Calculated properties

Y2Pd6Si (#225) / DFT (r2SCAN) / Pd–Si nearest-neighbor distance 2.32 angstrom / Y–Pd nearest-neighbor distance 3.04 angstrom
VCuZn6 (#38) / DFT (r2SCAN) / total magnetic moment per atom 0.00 μB per atom
SrCoNiSi2 (#119) / DFT (r2SCAN) / average Sr Bader charge 1.37 e / average Co Bader charge -0.45 e / average Ni Bader charge -0.56 e / average Si Bader charge -0.18 e
K2PbPuTe4 (P2/m) / r²SCAN+rVV10 shifted to the HSE06 gap / calculated blueshift of the absorption onset from the bandgap 0.20 eV / absorption threshold for vertical transitions at α = 10 μm⁻¹ 2.37 eV / 589 nm absorption coefficient due to k-conserving transitions 7.5 per μm / photovoltaic efficiency limit of a 0.5 μm film from direct optical transitions 0.2 %